Compound & Symmetry & Case & Method & Remark & Result \\
\hline
4H-silicon carbide & - & B_C–Ge_Si pair, energetically preferred configuration in each charge state & r²SCAN & the spin is unsure; not checked against measurements & relaxation volume ΔV_rel of the +1 charge state, Fermi energy at the valence band edge 7.4 Å3; defect relaxation volume in charge state +1 at EF = E_CBM 7.8 Å3; change in formation energy per unit tensile biaxial strain in the (001) plane for charge state +1 with the Fermi level at the valence band maximum -150 meV/%; strain derivative of the defect formation energy for uniaxial stress along [100] (tensile strain positive), charge state +1, EF at the VBM, minimum over defect orientations -67 meV/%; max. dE_f/dε over orientations (uniaxial stress ∥ [100], tensile ε > 0, q = +1, EF = E_VBM) -56 meV/% \\
elemental silver (Ag) & - & Nb_Ag–V_Ag pair, at the energy minimum of the migration path & RPBE & a rival form or path lies close; the same calculation in PBEsol missed its lab check & Ω_rel -3.3 Å3 \\
aluminum nitride (AlN) & - & Li_Al–Mg_Al pair, energetically preferred configuration in each charge state & DD-r²SCAN & the pair may not be bound; not checked against measurements & relaxation volume ΔV_rel of the -2 charge state, Fermi energy at the valence band edge 8.8 Å3; defect relaxation volume in charge state -2 at EF = E_CBM -5.2 Å3; change in formation energy per unit tensile biaxial strain in the (001) plane for charge state -2 with the Fermi level at the valence band maximum -483 meV/%; strain derivative of the defect formation energy for uniaxial stress along [100] (tensile strain positive), charge state -2, EF at the VBM, minimum over defect orientations -174 meV/%; max. dE_f/dε over orientations (uniaxial stress ∥ [100], tensile ε > 0, q = -2, EF = E_VBM) -171 meV/% \\
germanium (Ge) & - & P_Ge–Sb_Ge pair, energetically preferred configuration in each charge state & HSE & - & Ω_rel at q = 0 8.1 Å3; biaxial strain coefficient of the formation energy, (001) plane, tensile strain positive, charge state q = 0 -47 meV/%; strain derivative of the defect formation energy for uniaxial stress along [110] (tensile strain positive), charge state 0, minimum over defect orientations -52 meV/%; highest slope of formation energy vs. tensile strain among defect orientations, uniaxial stress along [110], charge 0 6 meV/% \\
monoclinic zirconium dioxide & - & Ca_Zr–Cl_O pair, energetically preferred configuration in each charge state & r²SCAN & not checked against measurements & relaxation volume ΔV_rel of the -2 charge state, Fermi energy at the valence band edge 13.3 Å3; defect relaxation volume in charge state -2 at EF = E_CBM 13.1 Å3 \\
Ti2N & P42/mnm & I migration by the interstitial mechanism, at the highest saddle for diffusion along [001], I next to 6 Ti and 6 N & r²SCAN & rough, from a coarse k-mesh & Ω_rel 22.3 Å3 \\
α-Al2O3 & R-3c & Ca on Al's site next to Cl on O's site, in its lowest form at each charge & DD-r²SCAN & not checked against measurements & Ω_rel at q = 0 22.0 Å3; biaxial strain coefficient of the formation energy, (001) plane, tensile strain positive, charge state q = 0 -710 meV/%; strain derivative of the defect formation energy for uniaxial stress along [100] (tensile strain positive), charge state 0, minimum over defect orientations -271 meV/%; highest slope of formation energy vs. tensile strain among defect orientations, uniaxial stress along [100], charge 0 -223 meV/% \\
lutetium monosilicide (LuSi) & No. 63 & Cᵢ–V_Lu pair, in a hole beside the vacant site & r²SCAN & probably only metastable against splitting into two defects & defect relaxation volume (192-site supercell) 2.1 Å3; nearest defect atom–Si distance 1.95 Å; d(C–vac) 2.09 Å; Bader charge of the C defect atom -2.23 e \\
cadmium telluride (CdTe) & - & As_Te–Hᵢ pair, energetically preferred configuration in each charge state & r²SCAN & not checked against measurements & Ω_rel at q = 0 0.8 Å3; biaxial strain coefficient of the formation energy, (001) plane, tensile strain positive, charge state q = 0 -1 meV/%; strain derivative of the defect formation energy for uniaxial stress along [110] (tensile strain positive), charge state 0, minimum over defect orientations -2 meV/%; highest slope of formation energy vs. tensile strain among defect orientations, uniaxial stress along [110], charge 0 1 meV/% \\
Ru2Al3 & I4/mmm & interstitial Br, most stable site, Br next to 2 Al and 4 Ru, host Al displaced off the lattice sites & r²SCAN & rough, from a coarse k-mesh & Ω_rel 29.1 Å3 \\
zinc(II) oxide (ZnO) & - & Cu_Zn–Sn_Zn pair, energetically preferred configuration in each charge state & r²SCAN & not checked against measurements & relaxation volume ΔV_rel of the +2 charge state, Fermi energy at the valence band edge 12.6 Å3; defect relaxation volume in charge state +2 at EF = E_CBM 15.9 Å3; change in formation energy per unit tensile biaxial strain in the (001) plane for charge state +2 with the Fermi level at the valence band maximum -141 meV/%; strain derivative of the defect formation energy for uniaxial stress along [100] (tensile strain positive), charge state +2, EF at the VBM, minimum over defect orientations -45 meV/%; max. dE_f/dε over orientations (uniaxial stress ∥ [100], tensile ε > 0, q = +2, EF = E_VBM) -23 meV/% \\